| formula | system | theory | remark | total intrinsic atomic orbital charge on the outer waters [e] |
|---|---|---|---|---|
| [In(HSO4)(H2O)5]²⁺ in aqueous solution | octahedral, singlet, ligand bound by 1 sulfuryl O, protonated at sulfuryl O; ligand, in any protonation state: sulfate | ωB97M-V/SMD//B3LYP-D4 with 12 explicit outer waters | - | 0.91 |
| [Ru(C5H8NO4)(OH)(H2O)3]⁺(aq) | octahedral, doublet, ligand bound by 1 amine N and 1 carboxyl O, protonated at carboxyl O; ligand, in any protonation state: L-glutamate | ωB97M-V/SMD//B3LYP-D4 with 12 explicit outer waters | - | 0.16 |
| aqueous [MoO2F3(OH)]³⁻ | octahedral, doublet | ωB97M-V/SMD//B3LYP-D4 with 12 explicit outer waters | - | -0.84 |
| water-solvated [Cu(NO3)(H2O)3] complex | tetrahedral, singlet, ligand bound by 1 O; ligand, in any protonation state: nitrate | ωB97M-V/SMD//B3LYP-D4 with 12 explicit outer waters | - | 0.10 |
| aqueous-phase [RuF5(H2O)]− | geometry: octahedral, multiplicity: 3 | ωB97M-V/SMD//B3LYP-D4 with 12 explicit outer waters | - | -0.03 |
| [La(H3SiO4)(H2O)7]²⁺ in aqueous solution | square antiprismatic, singlet, ligand bound by 1 O, protonated at O ×3; ligand, in any protonation state: silicate | ωB97M-V/SMD//B3LYP-D4 with 12 explicit outer waters | - | 0.47 |
| [TiOCl3(OH)]²⁻(aq) | square pyramidal, singlet | ωB97M-V/SMD//B3LYP-D4 with 12 explicit outer waters | - | -0.42 |
| [Ca(C2H4O7P2)(H2O)4]²⁻(aq) | octahedral, singlet, ligand bound by 2 phosphoryl O, protonated at alcohol O; ligand, in any protonation state: 1-hydroxyethane-1,1-diphosphonate | ωB97M-V/SMD//B3LYP-D4 with 12 explicit outer waters | - | -0.64 |
| water-solvated [GeCl(OH)3] complex | singlet tetrahedral complex | ωB97M-V/SMD//B3LYP-D4 with 12 explicit outer waters | - | 0.14 |
| aqueous [RuO(HO2)(O2)(OH)(H2O)2] | octahedral, triplet, ligand bound by 2 O, protonated at O; ligand, in any protonation state: peroxide | ωB97M-V/SMD//B3LYP-D4 with 12 explicit outer waters | a ligand is largely a radical, so the oxidation state is only formal | 0.16 |
| aqueous-phase [WO2Cl2(OH)(H2O)]− | six-coordinate octahedral, total spin 0 | ωB97M-V/SMD//B3LYP-D4 with 12 explicit outer waters | - | -0.03 |
| water-solvated [HfF(OH)3(H2O)3] complex | capped octahedral, singlet | ωB97M-V/SMD//B3LYP-D4 with 12 explicit outer waters | - | -0.03 |
| [Pb(CH2N5)(H2O)4]⁺(aq) | roughly square pyramidal, singlet, ligand bound by 1 ring N; ligand, in any protonation state: 5-aminotetrazolate | ωB97M-V/SMD//B3LYP-D4 with 12 explicit outer waters | - | 0.12 |
| aqueous-phase [TiF(OH)4(H2O)]− | six-coordinate octahedral, total spin 0 | ωB97M-V/SMD//B3LYP-D4 with 12 explicit outer waters | - | -0.31 |
| [RuF5(H2O)]²⁻(aq) | octahedral structure, 2S + 1 = 2 | ωB97M-V/SMD//B3LYP-D4 with 12 explicit outer waters | - | -0.41 |
| [Ga(NH3)4(H2O)2]3+ (solvent: water) | six-coordinate octahedral, total spin 0 | ωB97M-V/SMD//B3LYP-D4 with 12 explicit outer waters | - | 0.48 |
| [Ir(NH3)5(H2O)]⁴⁺ in the aqueous phase | octahedral structure, 2S + 1 = 2 | ωB97M-V/SMD//B3LYP-D4 with 12 explicit outer waters | - | 0.86 |
| aqueous [MoO2(HPO4)(H2PO4)(OH)(H2O)]²⁻ | octahedral, singlet, ligand bound by 2 phosphoryl O, protonated at phosphoryl O ×3; ligand, in any protonation state: phosphate | ωB97M-V/SMD//B3LYP-D4 with 12 explicit outer waters | - | -0.31 |
| water-solvated [MoO2(C6H4NO2)(OH)(H2O)] complex | octahedral, singlet, ligand bound by 1 carboxyl O and 1 ring N; ligand, in any protonation state: picolinate | ωB97M-V/SMD//B3LYP-D4 with 12 explicit outer waters | a structure keeps a stray imaginary mode | 0.11 |
| aqueous [Ni(C6H4O2)(OH)(H2O)3]⁻ | octahedral, triplet, ligand bound by 2 phenolic O; ligand, in any protonation state: catecholate | ωB97M-V/SMD//B3LYP-D4 with 12 explicit outer waters | - | -0.40 |
| [WO2(C2O4)(OH)2]²⁻(aq) | octahedral, singlet, ligand bound by 2 carboxyl O; ligand, in any protonation state: oxalate | ωB97M-V/SMD//B3LYP-D4 with 12 explicit outer waters | - | -0.35 |
| [SnCl3(OH)]²⁻(aq) | singlet seesaw complex | ωB97M-V/SMD//B3LYP-D4 with 12 explicit outer waters | a species often fell apart among outer waters | -0.53 |
| [Ag(NH2OH)(H2O)2]⁺(aq) | trigonal planar, singlet, ligand bound by 1 amine N, protonated at O on N; ligand, in any protonation state: hydroxylamine | ωB97M-V/SMD//B3LYP-D4 with 12 explicit outer waters | - | 0.28 |
| water-solvated [Ti(C6H4O2)2(H2O)2] complex | octahedral, singlet, ligand bound by 4 phenolic O; ligand, in any protonation state: catecholate | ωB97M-V/SMD//B3LYP-D4 with 12 explicit outer waters | - | 0.19 |